Simulation summary

crystal, system, theory, remark, result
polar orthorhombic (Pca21) Hf0.25Zr0.75O2 with Si on 6.25% of the cation sites, "stress-free, one quasi-random Zr23Hf7Si2O64 cell", r2SCAN+rVV10, a more distorted form of the stress-free polar phase is lower, mean Bader charge of Si 3.30 e; mean Bader charge of Zr 2.69 e; mean Bader charge of Hf 2.73 e; mean Bader charge of O -1.37 e
"Si,Ce co-doped antipolar orthorhombic Pbca ZrO2 with 3.12% Si and 3.12% Ce on the cation sites", "no applied stress, one SQS realization with cell contents Zr30SiCeO64", r2SCAN+rVV10, -, mean Bader charge of Si 3.27 e; mean Bader charge of Zr 2.69 e; mean Bader charge of Ce 2.41 e; mean Bader charge of O -1.35 e